Computed values

AlN(10-10), with one NH2 on each top Al and one H on each top N, Ti atom (in Cl3Ti; bonded to 3 Cl, and to 2 N of the surface) of the adsorbed product of the step N-H* + TiCl4 → N-TiCl3* + HCl, coverage 1.08 per nm² | HSE06 ΔSCF on r2SCAN+rVV10 geometries (remark: its lab check passed, but had no case like this; its calibration, in a metal, may not carry over; the product may have lower forms; less sure for a transition metal in a compound) | binding energy Eb of the titanium 2p3/2 level with respect to the vacuum level of the surface without adsorbates (calibrated to one measured line): 459.61 eV
bare (001) surface of C54-TiSi2, surface Ti atom (bonded to 8 Si, and to C of the adsorbate; 0.1 Å below the adsorbate-free surface's top heavy atom) beside intact adsorbed CH2, areal coverage of 0.64 per square nanometer | PBEsol ΔSCF on r2SCAN+rVV10 geometries (remark: its lab check passed, but had no case like this; the thin slab distorts; the surface is metastable, as it has a lower form; its calibration, in a metal, may not carry over) | EB(Ti 2p3/2) (EF = 0, calibrated to one experimental line): 453.69 eV
clean rutile TiO2(110) surface, surface Ti atom (bonded to 5 O, and to Si of the adsorbate; 1.2 Å below the adsorbate-free surface's top heavy atom) beside the adsorbed product of the step Si2Cl6 → SiCl3* + SiCl3* (SiCl3 = trichlorosilyl), areal coverage of 0.87 per square nanometer | HSE06 ΔSCF on r2SCAN+rVV10 geometries (remark: its lab check passed, but had no case like this; its calibration, in a metal, may not carry over; the product may have lower forms; less sure for a transition metal in a compound) | binding energy Eb of the titanium 2p3/2 level with respect to the vacuum level of the surface without adsorbates (calibrated to one measured line): 463.34 eV
clean (0001) surface of titanium, surface Ti atom (bonded to 9 Ti, and to N and C of the adsorbate; 0.3 Å above the adsorbate-free surface's top heavy atom) beside reacted SiMe3(NMe2) (split into C5H14NSi (on Ti) and H (on Ti)), areal coverage of 0.84 per square nanometer | PBEsol ΔSCF on r2SCAN+rVV10 geometries (remark: its lab check passed, but had no case like this; other products may be lower) | EB(Ti 2p3/2) (EF = 0, calibrated to one experimental line): 453.86 eV | Ti 2p3/2 CLS relative to the substrate component: 0.13 eV
bare TiN(100) surface, surface Ti atom (bonded to H and 5 N; 0.1 Å below the adsorbate-free surface's top heavy atom; one of 2 alike) beside intact adsorbed SiH3Cl, areal coverage of 0.86 per square nanometer | PBEsol ΔSCF on r2SCAN+rVV10 geometries (remark: its lab check passed, but had no case like this; its calibration, in a metal, may not carry over; at best metastable, as a reacted form is lower) | EB(Ti 2p3/2) (EF = 0, calibrated to one experimental line): 454.73 eV
bare β-Si3N4 (0001) surface, Ti atom (bonded to 4 O, and to N of the surface) of intact adsorbed Ti(OiPr)4, areal coverage of 0.67 per square nanometer | PBEsol ΔSCF on r2SCAN+rVV10 geometries (remark: its lab check passed, but had no case like this; the surface is metastable, as it has a lower form; its calibration, in a metal, may not carry over; less sure, as electrons probably drifted into a level that the hole pulls down; less sure for a transition metal in a compound) | binding energy Eb of the titanium 2p3/2 level with respect to the vacuum level of the surface without adsorbates (calibrated to one measured line): 462.76 eV
junction of amorphous HfO2 and amorphous SiO2 between TiN(001) slabs with its oxygen content raised by 1.7 atoms per square nanometer, Ti atom (bonded to 5 N at 1.99 to 2.16 Å and 1 F at 2.25 Å; bonded to the added F; in the electrode's outer plane against the amorphous HfO2) at F on O's site (2.1 Å into the amorphous HfO2 from the electrode's outer plane) in a stack | r2SCAN ΔSCF (remark: atoms' shifts narrowly missed their lab check; one small model of the interface; the stack has a lower, rebuilt form) | Ti 2p3/2 core-electron binding energy (CEBE) from the Fermi level, with one-line calibration to experiment: 455.21 eV | Ti 2p XPS peak shift on the binding-energy scale, measured from the mean position inside the defect-free electrode: 0.08 eV
monoclinic HfO2(010) sandwiched between TiN(001) electrodes with an excess of 3.7 O atoms/nm², Ti atom (bonded to 6 N at 1.84 to 2.40 Å; bonded to the added N; 0.3 Å outside the electrode's outer plane) at N on O's site (2.1 Å into the monoclinic HfO2(010) from the electrode's outer plane) in a stack | r2SCAN ΔSCF (remark: atoms' shifts narrowly missed their lab check; one small model of the interface) | Ti 2p3/2 core-electron binding energy (CEBE) from the Fermi level, with one-line calibration to experiment: 455.81 eV | Ti 2p XPS peak shift on the binding-energy scale, measured from the mean position inside the defect-free electrode: 0.84 eV
O-covered Ir(111) (0.25 ML, fcc sites, 2×2), Ti atom (bonded to 4 O, and to O of the surface) of intact adsorbed Ti(OMe)4, areal coverage of 0.98 per square nanometer | PBEsol ΔSCF on r2SCAN+rVV10 geometries (remark: its lab check passed, but had no case like this; its calibration, in a metal, may not carry over; a bond of the surface opens; less sure for a transition metal in a compound) | EB(Ti 2p3/2) (EF = 0, calibrated to one experimental line): 455.64 eV
bare monoclinic ZrO2(-111), Ti atom (bonded to 4 N, and to 2 O of the surface) of intact adsorbed Ti(NMe2)4, coverage 0.75 per nm² | HSE06 ΔSCF on r2SCAN+rVV10 geometries (remark: its lab check passed, but had no case like this; its calibration, in a metal, may not carry over; less sure for a transition metal in a compound) | binding energy Eb of the titanium 2p3/2 level with respect to the vacuum level of the surface without adsorbates (calibrated to one measured line): 461.43 eV
α-cristobalite SiO2(101) with 4.9 single silanols per nm², Ti atom (in C9H17N2O3Ti; bonded to 2 N and C, and to O of the surface) of the adsorbed product of the step O-Ti(C5H5)(NMe2)2* + O3 → O-Ti(NMe2)2(C5H5O3)* (earlier: TiCp(NMe2)3 binds at O-H and loses NMe2 as HNMe2), coverage 0.61 per nm² | HSE06 ΔSCF on r2SCAN+rVV10 geometries (remark: its lab check passed, but had no case like this; its calibration, in a metal, may not carry over; the product may have lower forms; less sure for a transition metal in a compound) | binding energy Eb of the titanium 2p3/2 level with respect to the vacuum level of the surface without adsorbates (calibrated to one measured line): 461.86 eV
amorphous HfO2 on amorphous InGa3Zn2O8, added Ti atom (bonded to 6 O at 1.79 to 2.22 Å; 2.4 Å into the amorphous InGa3Zn2O8 from the interface) at Ti on Ga's site with added H (charge +2; 2.7 Å into the amorphous InGa3Zn2O8 from the interface) in a stack | r2SCAN ΔSCF on HSE06 geometries (remark: atoms' shifts narrowly missed their lab check; one small model of the interface; includes a wider rearrangement of the stack; a final state kept from drawing electrons into an empty level) | Ti 2p3/2 photoelectron binding energy Eb (from the a-InGa3Zn2O8 valence-band top, scale anchored to one experimental line): 456.10 eV
Ge(100)-(2×1), with one OH and one H on each dimer, and every OH on the same side of the row, Ti atom (in C6H18N3Ti; bonded to 3 N, and to O of the surface) of the adsorbed product of the step O-H* + Ti(NMe2)4 → O-Ti(NMe2)3* + HNMe2, coverage 0.78 per nm² | HSE06 ΔSCF on r2SCAN+rVV10 geometries (remark: its lab check passed, but had no case like this; its calibration, in a metal, may not carry over; the product may have lower forms; less sure, as electrons probably drifted into a level that the hole pulls down; less sure for a transition metal in a compound) | binding energy Eb of the titanium 2p3/2 level with respect to the vacuum level of the surface without adsorbates (calibrated to one measured line): 460.39 eV
clean (111) surface of palladium, Ti atom (in C6H18N3Ti; bonded to 3 N, and to 3 Pd of the surface) of the adsorbed product of the step Ti(NMe2)4 → Ti(NMe2)3* + NMe2*, areal coverage of 0.95 per square nanometer | r2SCAN ΔSCF on r2SCAN+rVV10 geometries (remark: its lab check passed, but had no case like this; its calibration, in a metal, may not carry over; the product may have lower forms; less sure for a transition metal in a compound) | EB(Ti 2p3/2) (EF = 0, calibrated to one experimental line): 455.06 eV
monoclinic ZrO2(010) between TiN(001) electrodes, Ti atom (bonded to 5 N at 2.08 to 2.14 Å and 1 O at 2.09 Å; bonded to the added O; 2.1 Å into the electrode from the electrode's outer plane) at O on N's site (in the electrode's outer plane) in a stack | PBEsol ΔSCF on r2SCAN geometries (remark: atoms' shifts narrowly missed their lab check; one small model of the interface; the stack has a lower, rebuilt form; the stack's own moments are left out) | Ti 2p3/2 core-electron binding energy (CEBE) from the Fermi level, with one-line calibration to experiment: 455.51 eV | Ti 2p XPS peak shift on the binding-energy scale, measured from the mean position inside the defect-free electrode: -0.04 eV | Ti 2p initial-state shift with respect to the average binding energy in the electrode interior of the defect-free stack: 0.04 eV | Ti 2p BE shift due to core-hole screening, relative to the mean line inside the electrode with the defect absent: -0.08 eV